Simulation summary

* InGaZnO4 (amorphous, quench rate = 3 K/ps), O atom (bonded to 1 In, 2 Ga and 1 Zn; 2.90 Å from the defect) at an O vacancy (charge +2; the missing O was bonded to 1 In, 1 Ga and 1 Zn; nearest metals Zn at 2.3 Å, Zn at 2.8 Å, Ga at 3.0 Å, Ga at 3.0 Å and In at 3.2 Å): LAK on r2SCAN geometries (remark: such values missed their lab check; a learned potential made the glass; the sign means little, as η is near 1) ¹⁷O QCC (C_Q) -2.54 MHz
* In-Ga-Zn oxide (amorphous, 2:1:1 metal atomic ratio), O atom (bonded to 1 In and 2 Ga; 3.59 Å from the defect) at an O vacancy holding two H (charge 0; as two H on metals; the missing O was bonded to 1 In, 1 Ga and 1 Zn; nearest metals Zn at 1.5 Å, Ga at 2.0 Å, In at 2.2 Å, Ga at 2.8 Å and Zn at 3.7 Å): HSE06 on r2SCAN geometries (remark: such values missed their lab check; a learned potential made the glass) ¹⁷O QCC (C_Q) 5.69 MHz
* In-Ga-Zn oxide (amorphous, 1:3:2 metal atomic ratio), O atom (bonded to 3 Ga; 3.77 Å from the defect) at interstitial H (charge -1; as a hydroxyl; nearest metals Ga at 2.4 Å, Zn at 2.5 Å, In at 3.1 Å, Ga at 3.4 Å and Zn at 3.7 Å): r2SCAN (remark: such values missed their lab check; a learned potential made the glass; it may ionize in a larger cell; metals trap two of the electrons, and in HSE06 such forms are almost never as stable as charge +1) ¹⁷O QCC (C_Q) 5.85 MHz, η (EFG) 0.20
* In-Ga-Zn oxide (amorphous, 4:1:1 metal atomic ratio), O atom (bonded to 1 In, 1 Ga and 2 Zn; 3.09 Å from the defect) at interstitial H (charge +1; as a hydroxyl; nearest metals Zn at 2.3 Å, In at 2.6 Å, Ga at 2.7 Å, In at 2.7 Å and In at 2.9 Å): LAK on r2SCAN geometries (remark: such values missed their lab check; a learned potential made the glass; includes a lasting rearrangement of the glass) ¹⁷O QCC (C_Q) -2.41 MHz